| crystal | symmetry | case | theory | largest host-atom relaxation distance [Å] |
|---|---|---|---|---|
| ZrTi3N4 | Cmmm | neutral B interstitial, 32-atom cell | PBE | 1.363 |
| silica | Pna21, no. 33 | neutral interstitial oxygen, cell size N_atoms = 24 | PBE | 1.183 |
| CaFCl | P63/mmc | neutral H interstitial, 24-atom cell | PBE | 0.395 |
| Pt3SSe5 | P3m1 | neutral O interstitial, 36-atom cell | PBE+D3(BJ) | 0.491 |
| gallium arsenide | I-4m2, no. 119 | neutral fluorine interstitial, 32-atom simulation cell, +1% equibiaxial strain parallel to (001) | PBE | 0.062 |
| RbTeTl | Pnma, no. 62 | neutral interstitial thallium, cell size N_atoms = 24 | PBEsol | 0.495 |
| 2H delafossite copper aluminum oxide | - | neutral fluorine interstitial, cell size N_atoms = 32 | PBE | 0.259 |
| Mo2S3Te | P3m1, no. 156 | neutral oxygen interstitial, cell size N_atoms = 24 | PBE+D3(BJ) | 0.448 |
| Al3H6NaO14Se2 | R-3m, no. 166 | neutral interstitial selenium, cell size N_atoms = 26 | PBEsol | 1.379 |
| InAlO3 | P63/mmc | neutral O vacancy (4-fold site), 40-atom cell | PBEsol | 0.175 |
| C2MoTiW | R3m, no. 160 | neutral hydrogen interstitial, cell size N_atoms = 35 | r²SCAN | 0.086 |
| HfS4Se4Sn2Zr | P3m1, no. 156 | neutral oxygen interstitial, cell size N_atoms = 36 | rev-vdW-DF2 | 0.722 |
| silicon-XII | - | neutral interstitial silicon, cell size N_atoms = 32 | PBE | 1.030 |
| ZrSiC2 | Pmc21 | neutral C vacancy (4-fold site), 32-atom cell | PBE | 0.136 |
| γ-MoC | P-6m2 | neutral B interstitial, 36-atom cell | PBE | 0.061 |
| AsGaInN | R3m, no. 160 | neutral interstitial gallium, -1% biaxial strain in the (0001) plane of the ordered structure, 28-atom supercell | PBE | 0.210 |
| andalusite (Al2O5Si) | - | neutral oxygen vacancy defect (site 1 of 4), cell size N_atoms = 32 | r²SCAN | 0.259 |
| CuAu-ordered silver indium selenide | P-4m2, no. 115 | neutral fluorine interstitial, cell size N_atoms = 32 | PBEsol | 0.266 |
| Sr3Ga3Si2TaO14 | P321 | neutral Sr interstitial, 46-atom cell | PBEsol | 1.999 |
| HfNTi | Cmmm, no. 65 | neutral interstitial nitrogen, cell size N_atoms = 24 | PBE | 0.120 |
| Na5ReO6 | C2/m | neutral O vacancy (site 2 of 2), 36-atom cell | PBE | 0.353 |
| HfZrH4 | Imma | neutral O interstitial, 24-atom cell | r²SCAN | 2.282 |
| chromium(III) fluoride | R-3c, no. 167 | neutral interstitial chromium, cell size N_atoms = 32 | PBEsol | 0.169 |
| TaSiAs | P4/nmm | neutral As interstitial, 24-atom cell | PBEsol | 2.112 |